Calculated properties

Calculations on the initial uptake of Mo(CO)6 after the inhibitor 1-octanethiol (100 Pa; a full layer wherever it stays) on clean Mo(110) compared with amorphous SiO₂ with an OH density of 4.1 nm⁻² (precursor at 10 Pa) with transition-state theory on rev-vdW-DF2//r2SCAN+rVV10 (no better than guessing on published processes) (remark: this method missed its lab check on sticking probabilities; first steps on ideal surfaces, not a film's selectivity; one patch of a glass that a learned potential made; the slab has a lower form; this approach missed its lab check on selectivity; uptake on Mo(110) is rough) yield a log10 of the uptake rate ratio of Mo(110) to SiO₂ at 150 °C of -33.8, a log10 of the uptake rate ratio of Mo(110) to SiO₂ at 250 °C of -27.9 and a log10 of the uptake rate ratio of Mo(110) to SiO₂ at 350 °C of -24.0.